hexagonal Cu2 Nb1 (space group P6/mmm, #191), (101̄0) surface plane, 11.0 Å film by PET-MAD-S 1.6 (machine-learned potential) => surface energy 2.31 J/m2
CdZn4S2Te3 (space group R3m), (11-20) surface, 6.2 Å film by PET-OMAD-S (machine-learned potential) => surface energy 0.32 J/m2
tetragonal Ni2 P2 Sc1 (space group I4/mmm, #139), (100) surface plane, 5.6 Å film by r2SCAN+rVV10 => surface energy 1.91 J/m2
tetragonal Ge2 Hf1 Ni2 (space group P4/nmm, #129), (100) surface plane, 3.8 Å film by SevenNet-0 (machine-learned potential) => surface energy 1.33 J/m2
tetragonal Ca1 Co1 F4 (space group I4₁/a, #88), (001) surface plane, 10.9 Å film by r2SCAN => surface energy 0.65 J/m2
hexagonal Au2 Cu1 (space group P6̄2m, #189), (101̄0) surface plane, 13.0 Å film by vdW-DF-C09 (remark: doubtful: it includes the strain energy of another functional's geometry) => surface energy 1.69 J/m2
Li3In2 (space group R-3m), (10-11) surface, 11.7 Å film by WC (remark: doubtful: it includes the strain energy of another functional's geometry) => surface energy 0.76 J/m2
tetragonal Co1 Pt2 W1 (space group I4/mmm, #139), (100) surface plane, 7.5 Å film by r2SCAN+rVV10 (remark: doubtful: it includes the strain energy of another functional's geometry) => surface energy 2.83 J/m2
tetragonal As1 Co2 P1 Sr1 (space group I4mm, #107), (100) surface plane, 3.8 Å film by HSE06 (remark: doubtful: it includes the strain energy of another functional's geometry) => surface energy 0.80 J/m2
CuInSn (space group P42/mmc), (101) surface, 14.6 Å film by r2SCAN => surface energy 0.63 J/m2
tetragonal Ag2 Au2 La1 (space group I4/mmm, #139), (100) surface plane, 8.0 Å film by HSE06 (remark: doubtful: it includes the strain energy of another functional's geometry) => surface energy 0.96 J/m2
Li4BaAs2 (space group R-3m), (10-11) surface, 11.4 Å film by HSE06 => surface energy 0.49 J/m2
tetragonal Au1 Ba2 (space group I4/mcm, #140), (100) surface plane, 7.8 Å film by HSE06 (remark: doubtful: it includes the strain energy of another functional's geometry) => surface energy 0.17 J/m2
Rh2Au3Zn4 (space group P-3m1), (10-10) surface, 11.1 Å film by r2SCAN => surface energy 1.54 J/m2
hexagonal C2 In1 Nb4 P1 (space group P6̄m2, #187), (112̄0) surface plane, 6.4 Å film by HSE06 (remark: doubtful: it includes the strain energy of another functional's geometry) => surface energy 2.54 J/m2
full-Heusler TiNi₂Sn, (110) surface plane, 6.4 Å film by WC (remark: doubtful: it includes the strain energy of another functional's geometry) => surface energy 1.87 J/m2
monoclinic ordered Si₁.₅Ge₀.₅C (space group Cm, #8), (010) surface plane, 9.3 Å film by HSE06 (remark: doubtful: it includes the strain energy of another functional's geometry) => surface energy 1.40 J/m2
cubic Br3 Cs1 In1 (space group Fm3̄m, #225), (110) surface plane, 8.0 Å film by PBEsol => surface energy 0.10 J/m2
Zr2Pt2GaSb (space group I-42d), (110) surface, 4.4 Å film by HSE06 (remark: doubtful: it includes the strain energy of another functional's geometry) => surface energy 1.78 J/m2
hexagonal As2 Si1 Ti3 Zr3 (space group P6̄2m, #189), (101̄0) surface plane, 12.0 Å film by LDA (remark: doubtful: it includes the strain energy of another functional's geometry) => surface energy 2.18 J/m2
orthorhombic S2 Sc2 Te1 (space group Immm, #71), (010) surface plane, 10.1 Å film by MACE-MPA-0 (machine-learned potential) => surface energy 0.29 J/m2
tetragonal Ca1 Ga3 Mg1 (space group I4̄m2, #119), (100) surface plane, 6.3 Å film by AM05 (remark: doubtful: it includes the strain energy of another functional's geometry) => surface energy 1.03 J/m2
Cd4HgS3Se2 (space group R3m), (010) surface, 6.3 Å film by r2SCAN => surface energy 0.40 J/m2
hexagonal Cu1 Nb1 Pt1 (space group P6̄m2, #187), (112̄0) surface plane, 10.8 Å film by r2SCAN+SOC (remark: doubtful: it includes the strain energy of another functional's geometry) => surface energy 2.40 J/m2
orthorhombic Bi2 S1 Se2 (space group Pnma, #62), (001) surface plane, 5.8 Å film by SevenNet-l3i5 (machine-learned potential) => surface energy 0.19 J/m2
MnP-type RhSb, (001) surface plane, 15.8 Å film by PBEsol => surface energy 1.16 J/m2
tetragonal Nb5 W4 (space group I4/mmm, #139), (100) surface plane, 9.7 Å film by SevenNet-l3i5 (machine-learned potential) => surface energy 4.04 J/m2
KHO (space group P21/c), (010) surface, 5.9 Å film by PBEsol => surface energy 0.37 J/m2
tetragonal Ni1 Si2 Y1 Zn1 (space group I4̄m2, #119), (100) surface plane, 5.9 Å film by r2SCAN => surface energy 1.67 J/m2
trigonal C1 Nb2 (space group P3̄m1, #164), (112̄0) surface plane, 4.7 Å film by SevenNet-0 (machine-learned potential) => surface energy 2.70 J/m2
cubic Co1 H6 La1 Sr1 (space group F4̄3m, #216), (110) surface plane, 7.7 Å film by HSE06 (remark: doubtful: it includes the strain energy of another functional's geometry) => surface energy 0.89 J/m2
cubic C1 Sb2 Ti6 (space group Fm3̄m, #225), (111) surface plane, 19.1 Å film by HSE12s (remark: doubtful: it includes the strain energy of another functional's geometry) => surface energy 1.42 J/m2